formula  symmetry  system  theory  remark  result
LiCl₂ (1 0 0) surface  P1̄, triclinic  10.5 Å film  HSE06  -  theoretical Eg 4.3 eV
cubic perovskite BaNbO3  Pm-3m  Ta substituting for Nb, 1 in 8  HSE06  doubtful: it includes the strain energy of another functional's geometry  ΔE_sub -0.3 eV
MnSn2O2Cl2  -  Te substituting for Cl in a sheet, 1 in 10  HSE06  not the ground state; doubtful: the step to a band edge, which was taken from another method's bands, may not hold here  theoretical largest eigenvalue gap in the neighborhood of the Fermi level 2.195 eV
ordered LaPd₂Sn₁.₅Ge₀.₅  C222, orthorhombic  Zn at the Sn position (4-fold site), 1 in 9  r2SCAN  -  ΔE_sub 0.2 eV